Computed values

Calculations on the reaction Cl* + BuSH → SBu* + HCl (BuSH = butanethiol) on β-Si3N4(0001) covered with Cl (6.0 nm⁻²) and NH (6.0 nm⁻²) (surface cell area 1.50 nm², p = 10 Pa) with transition-state theory on ωB97M-V//r2SCAN+rVV10 (remark: r2SCAN+rVV10 missed its lab check on sticking probabilities) yield a log10 of the site-normalised net rate (s⁻¹) at 150 °C, parallel reactions not considered of -21.9, a log10 of the site-normalised net rate (s⁻¹) at 250 °C, parallel reactions not considered of -18.0, a log10 of the site-normalised net rate (s⁻¹) at 350 °C, parallel reactions not considered of -15.4 and a log10 of the site-normalised net rate (s⁻¹) at 450 °C, parallel reactions not considered of -13.4.
With transition-state theory on rev-vdW-DF2//r2SCAN+rVV10, we obtain for the reaction [C2H3O2]* + Ru(EtCp)(dmpd) → dmpd* + [C2H3O2]Ru(EtCp) (Ru(EtCp)(dmpd) = (2,4-dimethylpentadienyl)(ethylcyclopentadienyl)ruthenium) at a full inhibitor layer of acetic acid (bound by AcOH + OH* → C2H3O2* + H2O; 0.7 per nm²) on methylated a-SiO2 (SiOCH model) with 2.8 Si-CH3 and 1.4 OH per nm² (surface cell area 1.45 nm², p = 10 Pa) (remark: not checked against measurements; a higher saddle may lie on the way; from a constrained structure, not a true saddle; one patch of a glass that a learned potential made; the slab may have a lower form; with estimated vibrations) a log10 of the site-normalised net rate (s⁻¹) at 150 °C, parallel reactions not considered of -43.2, a log10 of the site-normalised net rate (s⁻¹) at 250 °C, parallel reactions not considered of -35.3 and a log10 of the site-normalised net rate (s⁻¹) at 350 °C, parallel reactions not considered of -29.9.